HSE gives CuPbS₃Sc (C2/m, #12) a theoretical minimum direct band gap of 2.09 eV.
PBEsol, at 300 K with vibrations gives thiospinel CuHf₂S₄ a finite-temperature volume V at room temperature (DFT-PBEsol, vibrations included) of 19.23 A^3/atom.
r²SCAN predicts that Ba₄S₄Sb₆Te₉ (C2/m, #12) has a ΔEf of -0.86 eV atom⁻¹.
Experimentally, YC2 (I4/mmm) has a density of 4.58 g/cm³ (X-ray density) and a cohesive energy of 6.81 eV per atom (tetragonal, atomization energy from thermochemical data at 298 K). r²SCAN predicts that tetragonal YC2 (I4/mmm) has a density ρ of 4.49 g/cm^3, an energy relative to competing phases of 53 meV/atom, a cohesive energy Ec of 6.81 eV atom⁻¹ and a D(EF) of 0.25 per eV per atom.
r2SCAN+rVV10 predicts that Ga₂Li₂Pt (R3̄m, #166) has an α_sol (flat surface) of 33 %.
r2SCAN+rVV10 predicts that Hg9Se (R-3m) has a width of the photon-energy interval showing hyperbolic behaviour of 0.00 eV, a chroma C* of 0.00, a L* of 83, a red–green coordinate a* of 0.00, a b* of 0.00 and a lowest principal plasma energy of 5.05 eV.
r²SCAN predicts that Cl₄Cs₂H₂Sn (C2/m, #12) (element: Sn) has a ¹¹⁹Sn IS range over all sites of 0.00 mm/s and a ¹¹⁹Sn quadrupole splitting of 4.40 mm/s.
HSE06, of the electrons alone, at long wavelengths gives BaF₄Pb (P4/mmm, #123) a birefringence Δn of 0.018 and an optical refractive index of 1.606.